a-InGaZnO4 at a low density of 4.75 g/cm³, Ga atom (bonded to 4 O at 1.81 to 1.88 Å) (the higher in coupling of 2 such), melt-quench model no. 1, without defects / r²SCAN with semicore states (remark: such values missed their lab check; a learned potential made the glass) / C_Q (e²qQ/h) of ⁷¹Ga 18.3 MHz